Simulation summary

PBE gives spinel NiCr2O4 [Fd-3m] a calculated density of 5.20 g/cm³, an E_compound − E_competing phases of 56 meV/atom, a cohesive energy Ec of 5.24 eV atom⁻¹ and a density of states at the Fermi energy of 0.63 per eV per atom. As measured, it has a density of 5.27 g/cm³ (spinel).

r2SCAN predicts that LiEuSb [Pnma] has an atomic volume of 26.1 Å³/atom.

r2SCAN+rVV10 predicts that hexagonal TaMoSe4 [P-6m2] has an enthalpy of formation of -0.83 eV atom⁻¹.

r2SCAN+U predicts that monoclinic Na3CoF6 [P21/c] has a calculated density of 3.31 g/cm³ and an E_compound − E_competing phases of -31 meV/atom.

r2SCANh predicts that monoclinic AgCuSiS3 [Cc] has a calculated density of 4.27 g/cm³ and an E_compound − E_competing phases of 11 meV/atom.

r2SCAN gives NaH [Fm-3m] a G-modulus of 21.7 GPa and a Young's modulus of 50 GPa.

r2SCAN predicts that hexagonal Re7B3 [P63mc] has a G-modulus of 152 GPa and a Young's modulus of 404 GPa.

r2SCAN+rVV10 predicts that CdSi4P4Cl2 [P-3m1] has a G-modulus of 24 GPa and a Young's modulus of 59 GPa.

r2SCAN+rVV10 predicts that trigonal AuScP2Se6 [P-31c] has a net magnetization of 0.00 μB per atom.

r2SCAN+U gives rhombohedral Ba4CoRe2O12 [R-3m] an enthalpy of formation of -2.57 eV atom⁻¹.

r2SCAN predicts that NiBe7C2 [I4/mmm] has a net magnetization of 0.00 μB per atom.

r2SCAN predicts that Tc2P3 [C2/m] has an atomic volume of 14.3 Å³/atom.

r2SCAN gives cubic NaAuF6 [Fm-3m] a net magnetization of 0.00 μB per atom.

PBEsol+DMFT at 600 K with U = 6.6 eV and a fixed double counting, paramagnetic predicts that tetragonal LaCo2As2 [I4/mmm] (u: 6.6, double counting: fixed, kelvin: 600) has a PM-state E_gap (DMFT) of 0.0 eV, an effective mass enhancement from dynamical mean-field theory of 1.8, an electronic specific heat coefficient γ per formula unit from dynamical mean-field theory of 42.7 mJ/(mol K²), a max. long-lived local moment mz (DMFT, PM phase) of 0.5 μB and a largest instantaneous local magnetic moment along one axis from DMFT of 1.44 μB.

r2SCAN gives orthorhombic Mn(NH2)2 [Ibam] a calculated density of 2.14 g/cm³, an E_compound − E_competing phases of 34 meV/atom and a cohesive energy Ec of 3.53 eV atom⁻¹.

PET-MAD (on structures that it relaxed, not DFT) predicts that a (100)-oriented orthorhombic Y6NiAl2 surface [Immm] has a H2 dissociation barrier starting from the gas-phase molecule, with energies and relaxed structures from a machine-learned interatomic potential of 0.00 eV.